Computed values

optB88-vdW//r²SCAN+rVV10 predicts that the reaction HfCl4 → HfCl3* + Cl* at a full inhibitor layer of (dimethylamino)trimethylsilane (bound by SiMe3(NMe2) → SiC5H14N* + ½ H2; 2.0 per nm²), less one molecule per cell, on bare W(110) (1.48 nm² cell) (remark: not checked against measurements) has a transition-state level, with the zero of energy at the separated reactants of -3.09 eV, an activation barrier relative to the adsorbed state of 0.27 eV, a change in transition-state energy on inhibition, inhibited minus uninhibited, most favourable site on each surface of -0.65 eV and an energy change of reaction from isolated reactants to adsorbed products of -3.14 eV.